At the transition-state theory on rev-vdW-DF2//r²SCAN+rVV10 level, the reaction O-Sn(OMe)3* + H2O → O-Sn(OH)(OMe)2* + MeOH (co-reactant's ligand exchange; following O-H* + Sn(OMe)4 → O-Sn(OMe)3* + MeOH; the grafted Sn is bonded to two O and one OH of the surface) on OH-terminated β-Ga$_2$O$_3$(010) with 5.8 terminal OH/nm² plus 5.8 bridging OH/nm² (surface cell area 1.37 nm²) (remark: r2SCAN+rVV10 missed its lab check on barriers) shows a log10 of the number of barrier crossings per second per free site from the gas at 1 Torr, 100 °C of -3.1, a log10 of the number of barrier crossings per second per free site from the gas at 1 Torr, 200 °C of -2.1, a log10 of the number of barrier crossings per second per free site from the gas at 1 Torr, 300 °C of -1.5, a log10 of the number of barrier crossings per second per free site from the gas at 1 Torr, 400 °C of -1.1, a log10(k/s⁻¹) from the adsorbed state at 100 °C of -0.1 and a log10(k/s⁻¹) from the adsorbed state at 200 °C of 2.5.
At the DD-PBE0 on HSE06 geometries level, Se on C's site in C (space group Fd-3m) (charge +1, spin 1/2, about Cs symmetry, nucleus: C with 3 C at 1.52 to 1.53 Å and 1 Se at 1.84 Å, 1.84 Å from the atom with the most spin) shows an isotropic ¹³C hyperfine coupling constant of 69.4 MHz, a b(¹³C) (where A∥ = a + 2b) of 3.03 MHz and a local spin population from Voronoi analysis of 0.027 electrons.
According to r²SCAN+rVV10, GaN(0001) carrying 0.75 F per outermost Ga atom, with 5.7 N/nm² each replaced by 3 F (surface unit cell of 1.05 nm²) (remark: a rebuilt layer, which a real surface needn't reach; the polar slab has an unscreened field) has a mean Bader charge before the modification, lifted surface Ga bonded to 3 F of the added atoms of 1.79 e, an average Bader charge after modification on lifted surface Ga bonded to 3 added F of 2.17 e, a mean length of the intact back bonds to F before the modification (lifted surface Ga bonded to 3 F of the added atoms) of 2.177 Å and a mean length of the intact back bonds to F after the modification (lifted surface Ga bonded to 3 F of the added atoms) of 1.931 Å.
According to r²SCAN, a nearest-neighbor $\mathrm{N_{O}}$–$\mathrm{Vac_{O}}$ pair in m-HfO$_2$ (on O bonded to 3 Hf at 2.08 Å on average and O bonded to 3 Hf at 2.08 Å on average, magnetization 0 μB per cell at charge +3 and 1 μB per cell at charge +2, not the lowest-energy form at charge +3) (remark: one charge is never the lowest (negative U); the host also self-traps holes; such energies were too low in their lab check) has an E$_{abs}$ for hole photoemission to the valence band from q = +3 (vertical) of 3.99 eV.